An O atom (in H2IO3Si; bonded to 2 O) of the adsorbed product of the step O-SiH2I* + O3 → O-SiHI(OOOH)* (earlier: SiH2I2 binds at O-H and loses I as HI) on hydroxylated α-cristobalite SiO2(101) (single silanols, 4.9 OH/nm²) (coverage = 0.61/nm2) was studied in r²SCAN ΔSCF on r²SCAN+rVV10 geometries (remark: its lab check passed, but had no case like this; the product may have lower forms; less sure, as electrons probably drifted into a level that the hole pulls down), where its core-level O 1s binding energy (from the vacuum level of the adsorbate-free surface, calibrated to one measured line) equals 541.20 eV, its core-level O 1s binding-energy shift (relative to the substrate's own line) equals 3.23 eV and its final-state (screening) part of the O 1s shift (relative to the substrate's own line) equals -0.22 eV.
A surface O atom (bonded to Hf, and to Zr of the adsorbate; accepting an H bond from O; level with the adsorbate-free surface's top heavy atom) beside the adsorbed product of the step O-Zr(C5H5)(NMe2)2* + H2O → O-Zr(C5H5)(NMe2)(OH)* + HNMe2 (earlier: ZrCp(NMe2)3 binds at O-H and loses NMe2 as HNMe2) on hydroxylated (-111) surface of monoclinic HfO2 with 2.3 terminal and 2.3 bridging OH groups per nm² (coverage = 0.76/nm2) was studied in HSE06 ΔSCF on r²SCAN+rVV10 geometries (remark: its lab check passed, but had no case like this; the product may have lower forms), where its core-level O 1s binding energy (from the vacuum level of the adsorbate-free surface, calibrated to one measured line) equals 534.81 eV and its core-level O 1s binding-energy shift (relative to the substrate's own line) equals -0.38 eV.
Within PBEsol ΔSCF on r²SCAN+rVV10 geometries, an O atom (bonded to H and O, and to W of the surface) of intact adsorbed H2O2 on adsorbate-free W(110) (coverage = 0.88/nm2) (remark: its lab check passed, but had no case like this; at best metastable, as a reacted form is lower) is found to have a core-level O 1s binding energy (from the Fermi level, calibrated to one measured line) of 533.12 eV.
A surface O atom (bonded to Ga, and to Si of the adsorbate; 0.3 Å above the adsorbate-free surface's top heavy atom) beside reacted SiHCl3 (split into Cl2HSi (on Ga and O) and Cl (on Ga)) on β-Ga2O3 (010) surface without adsorbates (coverage = 0.73/nm2) was studied in PBEsol ΔSCF on r²SCAN+rVV10 geometries (remark: its lab check passed, but had no case like this; the surface is metastable, as it has a lower form; other products may be lower), where its core-level O 1s binding energy (from the vacuum level of the adsorbate-free surface, calibrated to one measured line) equals 537.97 eV and its core-level O 1s binding-energy shift (relative to the substrate's own line) equals 1.55 eV.
An O atom (bonded to C, and to Ti of the surface; accepting an H bond from O) of intact adsorbed acetylacetone (enol) on OH-terminated anatase TiO2(001) (4.7 terminal OH nm⁻²) (coverage = 0.78/nm2) was studied in HSE06 ΔSCF on r²SCAN+rVV10 geometries (remark: the real surface's full reconstruction is left out), where its core-level O 1s binding energy (from the vacuum level of the adsorbate-free surface, calibrated to one measured line) equals 537.60 eV and its core-level O 1s binding-energy shift (relative to the substrate's own line) equals 1.85 eV.
Within PBEsol ΔSCF on r²SCAN+rVV10 geometries, an O atom (in C4H10AlO; bonded to C and Al, and to Al of the surface) of the adsorbed product of the step O-H* + AlMe2(OiPr) → O-AlMe(OiPr)* + CH4 on chlorinated α-Al2O3(0001), with 5.1 terminal Cl and 5.1 bridging OH per nm² (coverage = 0.73/nm2) (remark: its lab check passed, but had no case like this; the product may have lower forms) is found to have a core-level O 1s binding energy (from the vacuum level of the adsorbate-free surface, calibrated to one measured line) of 538.66 eV and a core-level O 1s binding-energy shift (relative to the substrate's own line) of 0.61 eV.
Within PBEsol ΔSCF on r²SCAN+rVV10 geometries, an O atom (in C2H6InO3; bonded to C and O) of the adsorbed product of the step O-InMe2* + O3 → O-InMe(CH2-OOOH)* (earlier: InMe3 binds at O-H and loses Me as CH4) on hydroxylated bixbyite In2O3(111), with 3.4 bridging OH per nm² (coverage 0.56 per nm²) (remark: its lab check passed, but had no case like this; the product may have lower forms; less sure, as electrons probably drifted into a level that the hole pulls down) is found to have a core-level O 1s binding energy (from the vacuum level of the adsorbate-free surface, calibrated to one measured line) of 537.80 eV and a core-level O 1s binding-energy shift (relative to the substrate's own line) of 3.75 eV.
A surface O atom (bonded to H and Ta, and to Ti of the adsorbate; donating an H bond to O; 1.2 Å below the adsorbate-free surface's top heavy atom) beside the adsorbed product of the step O-H* + TiCl4 → O-TiCl3* + HCl on OH-terminated amorphous Ta2O5 (4.7 OH nm⁻²) (coverage = 0.79/nm2) was studied in r²SCAN ΔSCF on r²SCAN+rVV10 geometries (remark: its lab check passed, but had no case like this; one small patch, and a learned potential made the glass; the surface is metastable, as it has a lower form; the product may have lower forms), where its core-level O 1s binding energy (from the vacuum level of the adsorbate-free surface, calibrated to one measured line) equals 536.11 eV, its core-level O 1s binding-energy shift (relative to the substrate's own line) equals 0.88 eV, its initial-state part of the O 1s shift (relative to the substrate's own line) equals 0.23 eV and its final-state (screening) part of the O 1s shift (relative to the substrate's own line) equals 0.65 eV.
Within HSE06 ΔSCF on r²SCAN+rVV10 geometries, an O atom (in C5HF6O2; bonded to C, and to 2 Y of the surface) of reacted hexafluoroacetylacetone (enol) (split into C5HF6O2 (on Y) and H (on O)) on bare bixbyite Y2O3(111) (coverage 0.52 per nm²) (remark: its lab check passed, but had no case like this; other products may be lower; less sure, as electrons probably drifted into a level that the hole pulls down) is found to have a core-level O 1s binding energy (from the vacuum level of the adsorbate-free surface, calibrated to one measured line) of 537.43 eV and a core-level O 1s binding-energy shift (relative to the substrate's own line) of 3.68 eV.
Within r²SCAN ΔSCF on r²SCAN+rVV10 geometries, a surface O atom (bonded to 2 Zr, and to Zr of the adsorbate; 0.3 Å below the adsorbate-free surface's top heavy atom; one of 2 alike) beside the adsorbed product of the step O-H* + (O)2Zr(C5H5)(NMe2)* → (O)3Zr(C5H5)* + HNMe2 (earlier: ZrCp(NMe2)3 binds at O-H and loses NMe2 as HNMe2, then the grafted group loses NMe2 as HNMe2 to another O-H) on hydroxylated (-111) surface of monoclinic ZrO2 with 4.5 bridging OH groups per nm² (coverage = 0.75/nm2) (remark: its lab check passed, but had no case like this; the product may have lower forms) is found to have a core-level O 1s binding energy (from the vacuum level of the adsorbate-free surface, calibrated to one measured line) of 534.83 eV, a core-level O 1s binding-energy shift (relative to the substrate's own line) of 0.17 eV, an initial-state part of the O 1s shift (relative to the substrate's own line) of 0.17 eV and a final-state (screening) part of the O 1s shift (relative to the substrate's own line) of 0.00 eV.
An O atom (bonded to H and C; donating an H bond to O) of intact adsorbed HCOOH on clean wurtzite ZnO(10-10) (coverage = 0.75/nm2) was studied in HSE06 ΔSCF on r²SCAN+rVV10 geometries (remark: at best metastable, as a reacted form is lower), where its core-level O 1s binding energy (from the vacuum level of the adsorbate-free surface, calibrated to one measured line) equals 537.95 eV and its core-level O 1s binding-energy shift (relative to the substrate's own line) equals 2.57 eV.
Within r²SCAN ΔSCF on r²SCAN+rVV10 geometries, an O atom (bonded to C and Ru; O-C 1.25 Å, O-Ru 2.11 Å) of intact adsorbed Ru(acac)3 on adsorbate-free Ru(0001) (coverage = 0.63/nm2) (remark: its lab check passed, but had no case like this; partly dissociated, with a bond stretched by over 18%) is found to have a core-level O 1s binding energy (from the Fermi level, calibrated to one measured line) of 530.95 eV.
A surface O atom (bonded to H and La, and to Ta of the adsorbate; donating an H bond to O; 0.3 Å above the adsorbate-free surface's top heavy atom) beside the adsorbed product of the step O-Ta(NMe2)4* + H2O → O-Ta(NMe2)3(OH)* + HNMe2 (earlier: Ta(NMe2)5 binds at O-H and loses NMe2 as HNMe2) on (0001)-oriented hexagonal La2O3 with a hydroxylated surface carrying 10.0 OH sites per nm² (coverage = 0.83/nm2) was studied in HSE06 ΔSCF on r²SCAN+rVV10 geometries (remark: its lab check passed, but had no case like this; one of several forms of this termination; the surface is metastable, as it has a lower form; the product may have lower forms; a little less sure, as it converged slowly), where its core-level O 1s binding energy (from the vacuum level of the adsorbate-free surface, calibrated to one measured line) equals 534.29 eV.
An O atom (bonded to Mo; accepting an H bond from S; one of 2 alike) of intact adsorbed MoO2Cl2 on zinc-blende ZnS(110) at 1 ML H2S (one per top Zn), a third of it split into SH and H (coverage = 0.82/nm2) was studied in r²SCAN ΔSCF on r²SCAN+rVV10 geometries (remark: its lab check passed, but had no case like this; the surface is metastable, as it has a lower form; less sure, as electrons probably drifted into a level that the hole pulls down), where its core-level O 1s binding energy (from the vacuum level of the adsorbate-free surface, calibrated to one measured line) equals 535.87 eV.
Within PBEsol ΔSCF on r²SCAN+rVV10 geometries, an O atom (bonded to H and O) of intact adsorbed H2O2 on clean GaAs(110) surface (coverage = 0.74/nm2) (remark: its lab check passed, but had no case like this; at best metastable, as a reacted form is lower; less sure, as electrons probably drifted into a level that the hole pulls down) is found to have a core-level O 1s binding energy (from the vacuum level of the adsorbate-free surface, calibrated to one measured line) of 537.53 eV.
An O atom (bonded to C and Si; one of 2 alike) of intact adsorbed Si(OEt)4 on bare TiSi2 (001) substrate (C54 phase) (coverage = 0.64/nm2) was studied in r²SCAN ΔSCF on r²SCAN+rVV10 geometries (remark: its lab check passed, but had no case like this; the thin slab distorts; the surface is metastable, as it has a lower form), where its core-level O 1s binding energy (from the Fermi level, calibrated to one measured line) equals 532.04 eV.
An O atom (in HO3; bonded to H and O) of reacted O3 (turned into HO3 (with H from the slab, on Ge)) on Ge(100)-(2×1):H with H–Ge–Ge–H dimers (coverage = 0.78/nm2) was studied in PBEsol ΔSCF on r²SCAN+rVV10 geometries (remark: other products may be lower; less sure, as electrons probably drifted into a level that the hole pulls down), where its core-level O 1s binding energy (from the vacuum level of the adsorbate-free surface, calibrated to one measured line) equals 537.62 eV.
An O atom (in CH4GaO; bonded to H and Ga; accepting an H bond from O, donating an H bond to O) of the adsorbed product of the step O-GaMe2* + H2O → O-GaMe(OH)* + CH4 (earlier: GaMe3 binds at O-H and loses Me as CH4) on hydroxylated rutile SnO2(110), 4.7 OH_t and 4.7 OH_b per nm² (coverage = 0.78/nm2) was studied in PBEsol ΔSCF on r²SCAN+rVV10 geometries (remark: its lab check passed, but had no case like this; the product may have lower forms), where its core-level O 1s binding energy (from the vacuum level of the adsorbate-free surface, calibrated to one measured line) equals 536.61 eV and its core-level O 1s binding-energy shift (relative to the substrate's own line) equals 0.66 eV.
A surface O atom (bonded to Ga, and to Mo of the adsorbate; 0.6 Å below the adsorbate-free surface's top heavy atom) beside the adsorbed product of the step O-MoF5* + H2O → O-MoF4(OH)* + HF (earlier: MoF6 binds at O-H and loses F as HF) on OH-terminated amorphous InGaZnO4 (6.9 OH nm⁻²) (coverage = 0.86/nm2) was studied in r²SCAN ΔSCF on r²SCAN+rVV10 geometries (remark: its lab check passed, but had no case like this; one small patch, and a learned potential made the glass; the surface is metastable, as it has a lower form; the product may have lower forms; less sure, as electrons probably drifted into a level that the hole pulls down), where its core-level O 1s binding energy (from the vacuum level of the adsorbate-free surface, calibrated to one measured line) equals 536.48 eV, its core-level O 1s binding-energy shift (relative to the substrate's own line) equals 1.94 eV and its final-state (screening) part of the O 1s shift (relative to the substrate's own line) equals 0.02 eV.